| compound | case | functional | remark | interatomic distance between the newly bonded Si and H atoms in the product [angstrom] |
|---|---|---|---|---|
| Si(100)-(2×1), with one F on each dimer atom | etch step (*Si)SnF3 + HF(g) → *SiH + SnF4(g) (HF breaking the last Sn-Si back bond; once the site has reacted with 2 F2; Sn in place of the reacting Si atom), 1.18 nm² cell | r2SCAN+rVV10 | may include the relief of strain in an etched pit | 1.48 |